DFT-r2SCAN predicts that NiCuSn₂ in Pmma has a nearest neighbours (Cu–Cu) of 2.51 Å and a nearest neighbours (Ni–Sn) of 2.54 Å.

r2SCAN+rVV10 predicts that AgV₂F₁₂ in P1̄ has a hole mass (at 10° from [110]) of 23 m_e.